DFT results

aqueous equilibrium [WO4]²⁻ + H3PO4 + H2O ⇌ [WO2(HPO4)(OH)2(H2O)]²⁻, ligand, in any protonation state: phosphate
functional: ωB97M-V/SMD//B3LYP-D4 with no outer waters
remark: not checked against measurements, and ωB97M-V/SMD's mean absolute error on binding constants is 8.1 log units
log K_eq at 25 °C: 9.4
ΔG°_rxn(25 °C): -53.6 kJ/mol